Q: What does r2SCAN+rVV10 give for a Ti atom (bonded to 4 Br, and to O and Ir of the surface) of intact adsorbed TiBr4 on O-covered Ir(111) (0.25 ML, fcc sites, 2×2) (adsorbed at an areal density of 0.98/nm²) (remark: at best metastable, as a reacted form is lower; a bond of the surface opens)?
A: The shortest bond length Ti-Br is 2.35 Å, the longest bond length Ti-Br is 2.60 Å, the bond length Ti-O (to the surface) is 1.71 Å, the bond length Ti-Ir (to the surface) is 3.24 Å and the height above the adsorbate-free surface's top heavy atom is 1.6 Å.